We ran r2SCAN meta-GGA on Ag₂PbCdF₆ (space group P2₁/c, monoclinic) and found that its Bader volume averaged over Ag sites is 19.6 Å3, its Bader volume averaged over Pb sites is 20.7 Å3, its Bader volume averaged over Cd sites is 14.1 Å3 and its Bader volume averaged over F sites is 14.2 Å3. When V₄Cr₃Rh (space group P4/mmm, tetragonal) is calculated with r2SCAN meta-GGA, the Bader volume averaged over V sites is 10.9 Å3, the Bader volume averaged over Cr sites is 13.4 Å3 and the Bader volume averaged over Rh sites is 19.5 Å3. When V2P (space group Pnma) is calculated with r2SCAN meta-GGA, the Bader volume averaged over V sites is 10.3 Å3 and the Bader volume averaged over P sites is 17.1 Å3. When BiSn4Se7 (space group Cm) is calculated with r2SCAN+rVV10, the Bader volume averaged over Bi sites is 24.6 Å3, the Bader volume averaged over Sn sites is 21.9 Å3 and the Bader volume averaged over Se sites is 31.1 Å3. We ran r2SCAN+U on MnHfF₆ (space group Fm3̄m, cubic) and found that its Bader volume averaged over Mn sites is 10.0 Å3, its Bader volume averaged over Hf sites is 9.8 Å3 and its Bader volume averaged over F sites is 16.9 Å3. We ran r2SCAN meta-GGA on FeCo4Ge (space group C2/m) and found that its Bader volume averaged over Fe sites is 10.6 Å3, its Bader volume averaged over Co sites is 11.2 Å3 and its Bader volume averaged over Ge sites is 13.3 Å3. When LaScAu₄In₂ (space group R3̄m, rhombohedral) is calculated with r2SCAN meta-GGA, the Bader volume averaged over La sites is 21.2 Å3, the Bader volume averaged over Sc sites is 10.7 Å3, the Bader volume averaged over Au sites is 25.1 Å3 and the Bader volume averaged over In sites is 19.5 Å3. We ran r2SCAN meta-GGA on SrCd₂Ge₂ (space group I4/mmm, tetragonal) and found that its Bader volume averaged over Sr sites is 20.5 Å3, its Bader volume averaged over Cd sites is 22.7 Å3 and its Bader volume averaged over Ge sites is 26.9 Å3. We ran r2SCAN meta-GGA on Zr4BN2 (space group Cmcm) and found that its Bader volume averaged over Zr sites is 14.1 Å3, its Bader volume averaged over B sites is 18.2 Å3 and its Bader volume averaged over N sites is 12.6 Å3. When YbFeB₄ (space group Pbam, orthorhombic) is calculated with r2SCAN meta-GGA, the Bader volume averaged over Yb sites is 12.2 Å3, the Bader volume averaged over Fe sites is 9.5 Å3 and the Bader volume averaged over B sites is 8.3 Å3. We ran r2SCAN+rVV10 on KCaSnCl₅ (space group C2/c, monoclinic) and found that its Bader volume averaged over K sites is 21.7 Å3, its Bader volume averaged over Ca sites is 13.4 Å3, its Bader volume averaged over Sn sites is 24.1 Å3 and its Bader volume averaged over Cl sites is 34.6 Å3. We ran r2SCAN meta-GGA on Ca4In2Sn5 (space group P2/m) and found that its Bader volume averaged over Ca sites is 15.1 Å3, its Bader volume averaged over In sites is 31.0 Å3 and its Bader volume averaged over Sn sites is 35.3 Å3. We ran r2SCAN+rVV10 on Ba₆Rh₂AsBr₃ (space group C2/m, monoclinic) and found that its Bader volume averaged over Ba sites is 29.6 Å3, its Bader volume averaged over Rh sites is 38.4 Å3, its Bader volume averaged over As sites is 43.8 Å3 and its Bader volume averaged over Br sites is 42.7 Å3. When Nb₁₂AuSn₃ (space group Pmmm, orthorhombic) is calculated with r2SCAN meta-GGA, the Bader volume averaged over Nb sites is 17.1 Å3, the Bader volume averaged over Au sites is 22.9 Å3 and the Bader volume averaged over Sn sites is 22.2 Å3. We ran r2SCAN+rVV10 on CaLa₂S₄ (space group Pnma, orthorhombic) and found that its Bader volume averaged over Ca sites is 14.5 Å3, its Bader volume averaged over La sites is 21.1 Å3 and its Bader volume averaged over S sites is 32.6 Å3. We ran r2SCAN meta-GGA on Ca₂Mg₃Au₂Ga (space group Cm, monoclinic) and found that its Bader volume averaged over Ca sites is 15.4 Å3, its Bader volume averaged over Mg sites is 12.4 Å3, its Bader volume averaged over Au sites is 42.7 Å3 and its Bader volume averaged over Ga sites is 28.1 Å3. We ran r2SCAN+U on elpasolite Cs₂KCeF₆ and found that its Bader volume averaged over Cs sites is 38.7 Å3, its Bader volume averaged over K sites is 18.2 Å3, its Bader volume averaged over Ce sites is 17.8 Å3 and its Bader volume averaged over F sites is 18.6 Å3. When TiMnAl₆ (space group P4/mmm, tetragonal) is calculated with r2SCAN meta-GGA, the Bader volume averaged over Ti sites is 12.0 Å3, the Bader volume averaged over Mn sites is 17.6 Å3 and the Bader volume averaged over Al sites is 14.9 Å3. When CaNi₂Cu (space group R3m, rhombohedral) is calculated with r2SCAN meta-GGA, the Bader volume averaged over Ca sites is 14.6 Å3, the Bader volume averaged over Ni sites is 17.8 Å3 and the Bader volume averaged over Cu sites is 17.4 Å3. We ran r2SCAN meta-GGA on CsYCr₂O₈ (space group P3̄m1, trigonal) and found that its Bader volume averaged over Cs sites is 35.9 Å3, its Bader volume averaged over Y sites is 12.8 Å3, its Bader volume averaged over Cr sites is 7.4 Å3 and its Bader volume averaged over O sites is 18.9 Å3. We ran r2SCAN+rVV10 on pyrite-type CdSe₂ and found that its Bader volume averaged over Cd sites is 18.0 Å3 and its Bader volume averaged over Se sites is 27.6 Å3. When La2Pd2SiP (space group P-6m2) is calculated with r2SCAN meta-GGA, the Bader volume averaged over La sites is 21.5 Å3, the Bader volume averaged over Pd sites is 22.1 Å3, the Bader volume averaged over Si sites is 21.7 Å3 and the Bader volume averaged over P sites is 22.3 Å3. We ran r2SCAN meta-GGA on Cu8ZnAl4 (space group Pmm2) and found that its Bader volume averaged over Cu sites is 15.0 Å3, its Bader volume averaged over Zn sites is 15.8 Å3 and its Bader volume averaged over Al sites is 8.2 Å3. When GdGa (space group Cmcm, orthorhombic) is calculated with r2SCAN meta-GGA, the Bader volume averaged over Gd sites is 21.2 Å3 and the Bader volume averaged over Ga sites is 27.6 Å3. When La2MgPt3Al4 (space group P-4m2) is calculated with r2SCAN meta-GGA, the Bader volume averaged over La sites is 22.0 Å3, the Bader volume averaged over Mg sites is 6.7 Å3, the Bader volume averaged over Pt sites is 35.0 Å3 and the Bader volume averaged over Al sites is 11.7 Å3. We ran r2SCAN meta-GGA on La₂BeGa₂O₇ (space group P4̄2₁m, tetragonal) and found that its Bader volume averaged over La sites is 18.7 Å3, its Bader volume averaged over Be sites is 1.4 Å3, its Bader volume averaged over Ga sites is 8.9 Å3 and its Bader volume averaged over O sites is 14.6 Å3. When Sc2WFe5B2 (space group P4/mbm) is calculated with r2SCAN meta-GGA, the Bader volume averaged over Sc sites is 10.0 Å3, the Bader volume averaged over W sites is 17.8 Å3, the Bader volume averaged over Fe sites is 12.9 Å3 and the Bader volume averaged over B sites is 10.0 Å3. We ran r2SCAN meta-GGA on Ce₉Ni₂₆P₁₂ (space group P6̄m2, hexagonal) and found that its Bader volume averaged over Ce sites is 18.3 Å3, its Bader volume averaged over Ni sites is 12.3 Å3 and its Bader volume averaged over P sites is 15.6 Å3. We ran r2SCAN+rVV10 on TlGe₃Br₇ (space group C2/m, monoclinic) and found that its Bader volume averaged over Tl sites is 32.5 Å3, its Bader volume averaged over Ge sites is 18.2 Å3 and its Bader volume averaged over Br sites is 32.4 Å3. We ran r2SCAN meta-GGA on Y₂Sc₂Ga₂O (space group I4/mmm, tetragonal) and found that its Bader volume averaged over Y sites is 17.9 Å3, its Bader volume averaged over Sc sites is 11.4 Å3, its Bader volume averaged over Ga sites is 35.6 Å3 and its Bader volume averaged over O sites is 12.2 Å3. We ran r2SCAN meta-GGA on tetragonal NbRu and found that its Bader volume averaged over Nb sites is 13.3 Å3 and its Bader volume averaged over Ru sites is 18.3 Å3. When YAg₆O₈Cl (space group Fm3̄m, cubic) is calculated with r2SCAN meta-GGA, the Bader volume averaged over Ag sites is 16.9 Å3, the Bader volume averaged over Y sites is 12.2 Å3, the Bader volume averaged over Cl sites is 32.4 Å3 and the Bader volume averaged over O sites is 12.0 Å3.